Calculated properties

compound, space group, system, functional, result
HgIr2S4, Fd-3m, -, r2SCAN meta-GGA, maximum phonon frequency 418 cm⁻¹; mean phonon frequency 240 cm⁻¹; equivalent Debye temperature for the first phonon frequency moment 461 K; largest gap in the phonon spectrum 75 cm⁻¹; ZPVE 44.7 meV/atom; c_v at 298 K 0.214 kJ/(kg K)
Zr3Pd4Bi2Sb2, I-42m, 300 K, r2SCAN meta-GGA, heat-carrier mean free path (median) 110 nm; κ-weighted median phonon speed 2.0 km s⁻¹; median phonon scattering time for heat-carrying modes 42 ps
LaRuGe, P4/nmm, -, r2SCAN meta-GGA, √⟨u_c²⟩ of La at 298 K 0.094 angstrom; root-mean-square displacement of lanthanum perpendicular to the c axis at 298 K 0.091 angstrom; √⟨u_c²⟩ of Ru at 298 K 0.107 angstrom; root-mean-square displacement of ruthenium perpendicular to the c axis at 298 K 0.070 angstrom; √⟨u_c²⟩ of Ge at 298 K 0.104 angstrom; root-mean-square displacement of germanium perpendicular to the c axis at 298 K 0.079 angstrom
NdBi2O4Br, P4/mmm, 300 K, r2SCAN meta-GGA, frequency at 50% cumulative lattice thermal conductivity for 100 nm grains 68 cm⁻¹; frequency at 90% cumulative lattice thermal conductivity for 100 nm grains 305 cm⁻¹